First-principles data

bare Ru(0001) versus amorphous HfO2 with 6.7 OH per nm², initial uptake of HfCl4 after the inhibitor benzaldehyde (100 Pa; a layer with a one-molecule gap in each cell wherever it stays), precursor at 10 Pa by transition-state theory on r2SCAN+rVV10 (no better than guessing on published processes) (remark: this method missed its lab check on sticking probabilities; first steps on ideal surfaces, not a film's selectivity; one patch of a glass that a learned potential made; this approach missed its lab check on selectivity; uptake on HfO2 may be too high; uptake on Ru(0001) may be too high) -> log10 of the uptake rate on Ru(0001) over that on HfO2 (150 °C) 0.0, log10 of the uptake rate on Ru(0001) over that on HfO2 (250 °C) -0.7